DFT results

According to DFT-r2SCAN, a Zn atom (bonded to 4 O; 3.33 Å from the defect) at an O vacancy holding one H (charge -1; as H on metal; the missing O was bonded to 3 In and 1 Ga; nearest metals Ga at 2.0 Å, In at 2.2 Å, In at 2.3 Å, In at 2.7 Å and In at 3.0 Å) in low-density amorphous InGaZnO₄ (5.53 g/cm³) (remark: such values missed their lab check; a learned potential made the glass; metals trap two of the electrons, and in HSE06 such forms are almost never as stable as charge +1) has a ⁶⁷Zn quadrupolar coupling constant C_Q of 16.5 MHz and a quadrupolar asymmetry of 0.77.